{"formula": "splitting of surface-bound NO into adsorbed nitrogen and oxygen atoms on Ir(211)", "xc": "harmonic transition-state theory on r2SCAN+rVV10//rev-vdW-DF2", "remark": "the same calculation in rev-vdW-DF2 missed its lab check on barriers; a much lower path may exist; no saddle was found on the path", "log10 k_f(200 °C) in s⁻¹": 1.5, "log10 k_f(300 °C) in s⁻¹": 3.4, "log10 k_f(400 °C) in s⁻¹": 4.7, "300 °C reverse rate constant per site at unit coverages, log10(k/s⁻¹)": -8.8}
{"formula": "wurtzite-structure Al₀.₆₇Sc₀.₃₃N containing 8.33 at.% calcium and 8.33 at.% silicon relative to total cations", "case": "unstressed, disorder represented by a single Al₂₄Sc₁₆Si₄Ca₄N₄₈ quasirandom cell", "xc": "r2SCAN+rVV10", "cell volume per cation [Å3]": 23.84, "c/a ratio": 1.525, "average internal parameter u": 0.3958}